orthorhombic Hf3CAs [Cmcm] was studied in r2SCAN meta-GGA, where its net spin moment equals 0.00 μ_B/atom.
Within r2SCAN+U, monoclinic LaBiCrO6 [Cc] is found to have a net spin moment of 0.00 μ_B/atom.
Within r2SCAN meta-GGA, cuspidine-type Gd4Ga2O9 (remark: the magnetic order is undecided) is found to have a net spin moment of 0.00 μ_B/atom.
TmTaB4 [Pbam] was studied in r2SCAN meta-GGA (remark: 4f moments left out), where its net spin moment equals 0.00 μ_B/atom.
GaAl2Te3 [C2/m] was studied in r2SCAN+D4, where its net spin moment equals 0.00 μ_B/atom.
Within rev-vdW-DF2, orthorhombic InAsSe [Pnma] is found to have a net spin moment of 0.00 μ_B/atom.
Within HSE06+D3, beta-vanadium pentoxide is found to have a net spin moment of 0.00 μ_B/atom.
Within r2SCAN meta-GGA, rhombohedral ScInTe2 [R-3m] is found to have a net spin moment of 0.00 μ_B/atom.